Computed values

Compound & Symmetry & Functional & Result \\
\hline
RbIr2F11 & Ibam & r2SCAN & binding energy per atom relative to free atoms (SOC included) 3.58 eV per atom \\
barium magnesium aluminum germanide Ba2Mg3AlGe4 & P-4m2 & r2SCAN & electric field gradient Vzz at Ba -1.39 ×10²¹ V/m²; barium electric field gradient (EFG) asymmetry parameter 0.84; magnitude of CQ(Ba) 7.93 MHz; highest-frequency Ba NQR line 4.41 MHz; electric field gradient Vzz at Al -0.13 ×10²¹ V/m²; aluminum electric field gradient (EFG) asymmetry parameter 0.00 \\
iron cobalt silicide Fe2CoSi & Pmmm & r2SCAN & ΔHf -0.3 eV per atom \\
mercury cadmium telluride Hg2CdTe3 & Cc & r²SCAN+rVV10 & bulk modulus B 43 GPa \\